Ca4Al2Si2O11 (C2); r²SCAN+rVV10; total magnetic moment per atom: 0.0 μB per atom
hexagonal Ni2Th (P6/mmm); r2SCAN; total magnetic moment per atom: 0.0 μB per atom
orthorhombic ZnMgTe2 (Pmn21); r²SCAN+rVV10; total magnetic moment per atom: 0.0 μB per atom
BaMg4Ge3 (P4/mmm); r2SCAN; total magnetic moment per atom: 0.0 μB per atom